Calculated properties

Nb3Mo2CrC5N (Cm) / r²SCAN (remark: not the ground state) / net spin moment 0.2 μ_B/atom
YBr3, neutral missing Y atom in a sheet, 32 atoms/cell / HSE06 / calculated max. energy gap near E_F 2.827 eV / calculated electronic gap between occupied and empty levels 2.196 eV / total spin moment m_s of the cell 3 μ_B / maximum spin magnetic moment on a single atom 0.379 μ_B
EuIrSn2 (Cmcm), (001) surface, 3.7 Å thick / HISS / calculated energy gap 0.0 eV
ZnTe (F-43m), substitutional Pt on the Zn site, on 1 of 16 sublattice sites / r²SCAN / ΔE_sub 2.2 eV
scheelite-type YVO4, substitutional Pd on the vanadium site, on 1 of 8 sublattice sites / HSEsol / calculated max. energy gap near E_F 1.367 eV / calculated electronic gap between occupied and empty levels 1.367 eV / total spin moment m_s of the cell 1 μ_B / maximum spin magnetic moment on a single atom 0.333 μ_B [expt.: undoped YVO4 (I41/amd): band gap = 3.5 eV (host of activated phosphor)]
BaCuGa2 (Cmcm), (110) surface, 7.8 Å thick / HSE12s (remark: doubtful: it includes the strain energy of another functional's geometry) / surface formation energy 0.9 J m⁻²
Ti3Br5Cl (Cm) / rev-vdW-DF2 (remark: doubtful: it relaxed to a cell whose proportions differ from the given one's by over 8%) / volume 22 Å³/atom
Pd5Cu5B2 (F-43m), neutral Pd vacancy (14-fold site), 24-atom cell / BEEF-vdW / near-Fermi-level density of states (DOS, window half-width ≈ 0.4 eV) 0.320 states/eV per atom
Mg2CdHgTe4 (P3m1), (11-20) surface, 9.2 Å film / r²SCAN / surface formation energy 0.3 J m⁻²
TaNbW6 (Cmmm), neutral C interstitial, 32 atoms/cell / r²SCAN / near-Fermi-level density of states (DOS, window half-width ≈ 0.4 eV) 0.393 states/eV per atom
Si2GeO6 (C222) / LDA (remark: doubtful: it includes the strain energy of another functional's geometry) / mixing enthalpy with respect to P6222 SiO2 and P6222 GeO2 3.101 meV per atom
AgIn (P21/m), (100) surface, 6.5 Å film / r²SCAN (remark: doubtful) / near-Fermi-level density of states (DOS, window half-width ≈ 0.2 eV) 0.514 states/eV per atom
TiWB2 (Amm2), (110) surface, 6.6 Å film / PET-MAD-S 1.6 (machine-learned potential) / surface formation energy 3.4 J m⁻²
Ru5Co (R32), (10-10) surface, 8.0 Å film / GGA-PBEsol / WF 4.6 eV
NaRuF6 (C2) / BLYP / maximum spin magnetic moment on a single atom 1.970 μ_B
CsTiSeS2 (P-1), (100) surface, 10.8 Å film / AM05 / calculated minimum direct band gap 0.973 eV
BaNiAuP (P4/nmm), (100) surface, 5.8 Å thick / GGA-PBEsol / near-Fermi-level density of states (DOS, window half-width ≈ 0.2 eV) 0.447 states/eV per atom
TiNi3Si4 (Pm), neutral antisite Ni on the Ti sublattice, 32 atoms/cell / r²SCAN / mean radial displacement of the defect's first coordination shell (positive outward) -0.042 angstrom / max. displacement of host atoms 0.206 angstrom
IrCo2Al (P4/mmm), (110) surface, 3.7 Å film / LDA / WF 4.8 eV
RbGdO2 (R-3m), (11-20) surface, 7.0 Å film / GGA-PBEsol / maximum spin magnetic moment on a single atom 6.819 μ_B
GaAlNP (Pmn21) / HSE06 / calculated max. energy gap near E_F 0.462 eV / calculated electronic gap between occupied and empty levels 0.462 eV
MnFeGe (Pnma), (001) surface, 11.2 Å thick / HISS (remark: doubtful: it includes the strain energy of another functional's geometry) / surface formation energy 1.2 J m⁻²
Ca2Rh3As (R-3m), substitutional Ni on the Rh site, on 1 of 12 sublattice sites / r²SCAN / near-Fermi-level density of states (DOS, window half-width ≈ 0.4 eV) 0.487 states/eV per atom
beta-Li3PO4, substitutional N on the O site (site 3 of 3), on 1 of 16 sublattice sites / LAK (remark: doubtful: it includes the strain energy of another functional's geometry) / ΔE_sub 5.5 eV
TiTaMo2 (Cmcm), (010) surface, 8.9 Å thick / r2SCAN+SOC / WF 4.6 eV
Li2BaSrSb2 (P-3m1) / TASK / electron effective mass m* 0.43 m₀
Ag2CuIn (C2/m) / MACE-MPA-0 (machine-learned potential) / volume 17 Å³/atom
ScGaAl8N10 (C2/m) / GAM / volume 9 Å³/atom
PdAl (P213), Mn substituting for Pd, 1 in 32 / r²SCAN / a-axis lattice constant 4.869 angstrom / ⟨d_NN⟩ (dopant site, 13-fold coordination) 2.800 angstrom / per-atom volume change ΔV/V_0 0.271 %
Pd9CuIn2 (P4/mmm), neutral antisite In on the Pd sublattice (site 1 of 4), 24-atom host supercell, chemical potentials taken from the elemental phases / r²SCAN / defect formation enthalpy ΔH_f -1.7 eV
ZnGeO3 ilmenite / HSE06 / calculated energy gap 4.4 eV
BaLaPd2P2 (P-3m1), (11-20) surface, 4.2 Å thick / r²SCAN / WF 3.1 eV